rev-vdW-DF2 gives a nanosheet of W2ReS5Se [Cm, #8] (2-layer) (remark: doubtful) a work function φ of 4.31 eV.